DFT results

crystal, symmetry, system, method, remark, min. optical phonon freq. at Γ (imag. as negative) [cm^-1]
Ta₂Ni₂Sn, Cmmm, -, DFT-HSE06, -, 74.86
NiCu₂In, P4/mmm, -, PET-OMat-S (machine-learned potential), -, 115.0
CdNbIr₂, P4/mmm, -, DFT-PBEsol, -, 79.19
Ba₄MgCd, P4/mmm, -, SevenNet-0 (machine-learned potential), -, 14.75
Au₂BrI, P4̄2₁m, at 0.5 GPa, HSE06+D3(BJ), -, 24.70
Sr6Ca2N4Se, R3m, -0.8% biaxial strain in the (0001) plane, DFT-r2SCAN, -, 57.39
SnSi₅C₂, Amm2, -, GFN1-xTB (tight binding), doubtful: it relaxed to a cell whose proportions differ from the given one's by over 8%, 110.2
EuAgSeF, P4/nmm, +3% uniaxial strain along [110], DFT-r2SCAN, -, 39.84